First-principles data

At the r²SCAN level, Mg3Y3RhSi2 (P-62m) shows a V/N of 21 A^3/atom. At the BEEF-vdW level, TaVMo$_2$ intermetallic (C2/m, monoclinic) shows a V/N of 16 A^3/atom.